When RbRuBrCl6 in No. 1 is calculated with r²SCAN+rVV10, the formation energy from the elements is -0.99 eV atom⁻¹.